Calculated properties

Formula & System & Theory & Remark & Mean energy of the majority-spin Mo d level in the conduction band (above the valence band edge) [eV] & Bottom of the majority-spin Mo d level in the conduction band (above the valence band edge) [eV] & Top of the majority-spin Mo d level in the conduction band (above the valence band edge) [eV] & Filling of the majority-spin Mo d level in the conduction band [%] & Share on Mo of the majority-spin Mo d level in the conduction band [%] \\
\hline
α-Ga2O3 (R-3c) with Mo on 1.56% of the Ga sites (6.5×10²⁰ cm⁻³) & periodic array of neutral dopants, at the undoped r2SCAN lattice, no spin-orbit coupling & LAK on r²SCAN geometries & not checked against measurements & 7.01 & 6.87 & 7.16 & 0.0 & 35 \\